When lutetium niobate (LuNbO₄) in I4₁/amd is calculated with DFT-r2SCAN (remark: doubtful: it includes the strain energy of another functional's geometry), the E_f is -3.22 eV/atom.